HSE gives V2BaF6 (P63/mcm) a calculated direct gap Eg^dir of 3.39 eV.